Task: estimate the DFT-HSE06 result for Bi2Ba5O2 (No. 46).
Answer: calculated direct band gap 1.54 eV

Task: estimate the DFT-HSE06 result for SnIn2ZnP4 (No. 82).
Answer: HSE06 Fermi surface complexity factor for electrons 0.9, me* (HSE06, lightest direction) 0.10 m_e, me* (HSE06, heaviest direction) 0.11 m_e, min[E_CB2(k) − E_CB1(k)] for k near the CBM (HSE06) 0.65 eV, assured Fermi surface complexity factor for electrons from HSE06 0.9 and assured DOS mass md* for electrons from HSE06 0.10 m_e

Task: estimate the DFT-PBEsol result for the (311) surface of Sc2Ir6B (Fm-3m).
Answer: γ_surf 3.01 J m-2

Task: estimate the DFT-r2SCAN result for NiY2Ge6 (No. 64).
Answer: crystallographic density Dx 6.56 g/cm^3, decomposition energy ΔEd (compound minus competing phases) -19 meV/atom, cohesive energy 4.60 eV per atom and D(EF) 0.22 per eV per atom

Task: estimate the r²SCAN+rVV10 result for the (11-23) surface of HoRh3Si7 (R-3c).
Answer: γ_surf 1.69 J m-2

Q: What does DFT-r2SCAN give for Sn3Cu2Pr2 (No. 63)?
A: The electrical resistivity due to phonon scattering at room temperature in the direction of highest conductivity, calculated with r²SCAN is 34.86 uOhm cm, the ρ_max/ρ_min over crystal directions in r2SCAN is 4.63, the Ziman resistivity ρe-ph at T = 77 K (r²SCAN) is 9.69 uOhm cm, the temperature coefficient of resistivity (TCR) due to electron-phonon scattering at room temperature, calculated with r2SCAN is 0.347 % per K, the r2SCAN Drude scattering time τ at room temperature is 16.4 fs and the r2SCAN plasma frequency is 2.47 eV.

Task: estimate the Boltzmann equation in r²SCAN+rVV10 result for GaSrGeH (No. 156).
Answer: wave-like tunneling fraction of the lattice thermal conductivity at room temperature from the Boltzmann transport equation with r2SCAN 0.71 %, ratio of maximum to minimum directional lattice thermal conductivity at room temperature from the Boltzmann transport equation with the r2SCAN functional 1.62, lattice thermal conductivity along the least conductive direction at room temperature (BTE, r2SCAN) 6.67 W/m-K, mean fractional phonon linewidth at room temperature from r²SCAN Boltzmann transport calculations 0.84 %, r2SCAN BTE lattice thermal conductivity at room temperature, averaged over x, y and z 9.43 W/m-K and orientationally averaged lattice contribution to the thermal conductivity for a crystallite size of 20 nm at room temperature (vdW-corrected r2SCAN) 3.96 W/m-K

Q: What does DFT-r2SCAN give for Lu3Mg2CrS8 (R-3m)?
A: The G-modulus is 29 GPa and the Young's modulus (Y) is 77 GPa.

Task: estimate the DFT-r2SCAN result for Fe5Pt4 (I4/mmm).
Answer: maximum magnetic moment on an individual atom 3.21 μB, net magnetization 1.59 T, spin polarization ratio at the Fermi energy (absolute value) 55 % and energetic preference for ferromagnetism over the lowest-lying alternative ordering 94 meV per magnetic atom

Task: estimate the DFT-r2SCAN result for Ta2AlO6 (No. 65).
Answer: crystallographic density Dx 8.35 g/cm^3, decomposition energy ΔEd (compound minus competing phases) 41 meV/atom and cohesive energy 7.12 eV per atom

Q: What does DFT-r2SCAN give for a (001)-oriented surface of barium dititanate (BaTi2O5) (No. 63) (remark: perhaps lowered by a distortion)?
A: The γ_surf is 0.44 J m-2.

Task: estimate the DFT-r2SCAN result for Be2Mo2Ta(111) (No. 127).
Answer: γ_surf 3.46 J m-2

Q: What does rev-vdW-DF2 give for Ti3AlC2 (P63/mmc)?
A: The net magnetic moment μ is 0.00 Bohr magnetons per atom.

Task: estimate the Boltzmann equation in r²SCAN+rVV10 result for OsSbTe (No. 14).
Answer: wave-like tunneling fraction of the lattice thermal conductivity at room temperature from the Boltzmann transport equation with r2SCAN 0.35 %, ratio of maximum to minimum directional lattice thermal conductivity at room temperature from the Boltzmann transport equation with the r2SCAN functional 1.15, lattice thermal conductivity along the least conductive direction at room temperature (BTE, r2SCAN) 20.67 W/m-K, mean fractional phonon linewidth at room temperature from r²SCAN Boltzmann transport calculations 0.17 % and r2SCAN BTE lattice thermal conductivity at room temperature, averaged over x, y and z 22.19 W/m-K

Task: estimate the DFT-r2SCAN result for Be2Ta3(111) (No. 127).
Answer: work function φ 4.48 eV

Task: estimate the DFT-r2SCAN result for Zn2Pt2Ba3As4 (No. 164).
Answer: crystallographic density Dx 7.38 g/cm^3, decomposition energy ΔEd (compound minus competing phases) 34 meV/atom, cohesive energy 3.87 eV per atom and D(EF) 0.46 per eV per atom